DFT results

Q: What does HSE06 give for C on O's site with added H near the interface of amorphous Al2O3 on β-Ga2O3(-201) (0.8 Å into the β-Ga2O3 from interface 1) (remark: one site in one model; a metastable level; this method missed its lab check)?
A: The E(0/-1) − E_V(β-Ga2O3) is 2.25 eV.

Task: estimate the TASK result for interstitial H near the interface of amorphous SiO2 on β-Ga2O3(-201) (1.6 Å into the amorphous SiO2 from interface 2, bonded to 1 O at charge +1, bonded to 1 Ga at charge -1) (remark: one site in one model; not converged with the cell's size; its depth differs with its charge; the same calculation in HSE06 missed its lab check).
Answer: E(+1/-1) − E_V(β-Ga2O3) 3.46 eV